Task: estimate the WC result for CsYSTe (space group R3m, no. 160).
Answer: electron band mass 0.45 m_e

Task: estimate the OFR2 result for CsRbK2Se2 (space group P4mm, no. 99).
Answer: electron band mass 0.29 m_e

Q: What does TM give for Hg2Mg2S3Se (space group Pmm2, no. 25)?
A: The electron band mass is 0.15 m_e.

Q: What does PBEsol+D3(BJ) give for AuAlS2 (space group P63/mmc)?
A: The electron band mass is 0.31 m_e.

Task: estimate the DFT-r2SCAN result for Ba2GeSiN4 (space group I-4, no. 82).
Answer: electron band mass 1.65 m_e

Task: estimate the DFT-r2SCAN result for Ba2LaSbO6 (space group C2/m, no. 12).
Answer: electron band mass 0.62 m_e

Task: estimate the DFT-r2SCAN result for ScMoN3 (space group Ama2).
Answer: electron band mass 1.00 m_e

Task: estimate the mTASK result for Rb2ScInI2Br4 (space group P-1) (remark: doubtful).
Answer: electron band mass 1.44 m_e

Q: What does DFT-PBEsol give for RbNaZn2Sb2 (space group P-3m1, no. 164)?
A: The electron band mass is 0.06 m_e.

Q: What does DFT-r2SCAN give for Cd2YSbO6 (space group R3)?
A: The electron band mass is 0.30 m_e.

Q: What does GAM give for KNO2 (space group C2) (remark: doubtful)?
A: The electron band mass is 4.10 m_e.

Q: What does DFT-r2SCAN give for Na3BiSe4 (space group I-42m)?
A: The electron band mass is 0.52 m_e.

Q: What does DFT-HSE06 give for Rb2MnSnS4 (space group I-42m, no. 121)?
A: The electron band mass is 0.44 m_e.

Q: What does DFT-PBEsol give for BaCa2S3 (space group Immm, no. 71) (remark: doubtful)?
A: The electron band mass is 0.41 m_e.

Q: What does DFT-HSE06 give for MgHg3SeTe3 (space group R3m) (remark: doubtful: the gap is so narrow that the bands may be inverted)?
A: The electron band mass is 0.03 m_e.

Q: What does DFT-r2SCAN give for SrGeN2O8 (space group C2/m)?
A: The electron band mass is 0.66 m_e.

Task: estimate the DFT-r2SCAN result for Sc4Ga3N7 (space group R3m, no. 160).
Answer: electron band mass 0.46 m_e

Task: estimate the rev-vdW-DF2 result for beta-SrCN2 (space group R-3m) (at 4 GPa).
Answer: electron band mass 0.58 m_e

Q: What does DFT-HSE06 give for CuBiSe2 (space group R3m, no. 160)?
A: The electron band mass is 0.12 m_e.

Q: What does MS-B86bl give for NaRbSeO4 (space group I-4, no. 82)?
A: The electron band mass is 0.71 m_e.

Task: estimate the TASK result for Sr2Bi2O2S3 (space group C2/m, no. 12).
Answer: electron band mass 0.48 m_e

Task: estimate the DFT-r2SCAN result for In3Al2P4Sb (space group Imm2, no. 44).
Answer: electron band mass 0.16 m_e

Q: What does vdW-DF3-opt2 give for Pb2MgSSe2 (space group Imm2)?
A: The electron band mass is 0.21 m_e.

Q: What does DFT-r2SCAN give for KCuAgBiCl6 (space group R3)?
A: The electron band mass is 0.94 m_e.